When La substituting for C in 4H-SiC (P6$_3$mc) (on the 2b site with 4 Si neighbours at a mean 1.88 Å) is calculated with DD-RSH-CAM, the distance from the La atom to its nearest neighbour, Si (charge +1) is 2.60 Å, the displacement of the La atom from the lattice site (charge +1) is 0.69 Å, the distance from the La atom to its nearest neighbour, Si (charge 0) is 2.62 Å, the displacement of the La atom from the lattice site (charge 0) is 0.69 Å, the distance from the La atom to its nearest neighbour, Si (charge -1) is 2.63 Å and the displacement of the La atom from the lattice site (charge -1) is 0.68 Å.